Simulation summary

HfO2, W migration by the vacancy mechanism, monoclinic, on Hf's site, paired with a vacancy of Hf, charge -2 by RPA+ on HSE06's orbitals (remark: The r2SCAN search in the smaller supercell gave a path whose top lies 0.2 eV above this path's highest saddle in that same cell; this method missed its lab check) => energy barrier to migration along [0 0 1] 3.50 eV
α-quartz O₂Si (P3₂21), interstitial B diffusion, 3+ charge state by HSE06 => migration energy (Em) parallel to [0 0 1] 0.75 eV
hexagonal La₂O₃ (P-3m1), interstitial Fe diffusion, 1+ charge state, unpaired electrons: 3 by r2SCAN => ΔEm for migration in the (0 0 1) plane 0.75 eV, upper bound on the 3D migration barrier 1.23 eV
CdTe, interstitial Li diffusion, 1+ charge state by RPA+ on r2SCAN's orbitals (remark: this method missed its lab check) => 3D migration barrier 0.32 eV